[HSE06 ΔSCF] pseudomorphic Al0.25Ga0.75N on GaN(0001), Al atom (bonded to 4 N at 1.84 to 2.21 Å; 2.7 Å from the defect's centre; 0.8 Å into the Al0.25Ga0.75N from the interface at the Ga face (0001) of GaN) at an N vacancy (charge +3; 3.5 Å into the Al0.25Ga0.75N from the interface at the Ga face (0001) of GaN) in a stack (remark: atoms' shifts narrowly missed their lab check; one small model of the interface; the alloy is an ordered stand-in; the frozen core made Al's shifts 12% off in test molecules): Al 2p core-level shift relative to the mean binding energy inside defect-free Al₀.₂₅Ga₀.₇₅N = 1.62 eV
[rev-vdW-DF2] dissociation of adsorbed NH₃ into adsorbed NH₂ and H on F-precovered Mo(321) (10.8 F atoms per nm²), 1.11 nm² cell (remark: not checked against measurements): Δ_rE for separately adsorbed species = -0.18 eV
[RPBE//r²SCAN+rVV10] CuCl₂(001) surface, reaction Cu(CH3COO)* + Cl* + CH3COOH(g) → Cu(CH3COO)2* + HCl(g) at a top Cu atom (originally bonded to 4 Cl), 1.67 nm² cell (remark: not checked against measurements; a lower magnetic state may exist; its electronic state is in doubt): reaction energy of ligand uptake = 1.02 eV
[HSE06 on r²SCAN+rVV10 geometries] antipolar orthorhombic (Pbca) HfO2 with Al on 6.25% of the cation sites and Nb on 6.25% of the cation sites, clamped to the polar phase's (001) plane at -2% biaxial strain, in its own lowest orientation, one quasi-random Hf28Al2Nb2O64 cell (remark: not checked against measurements): ΔE_HOMO relative to the polar Pca2_1 film, aligned at the anions = -0.07 eV, conduction-band-minimum shift from the polar Pca21 film's value, anion-aligned = -0.22 eV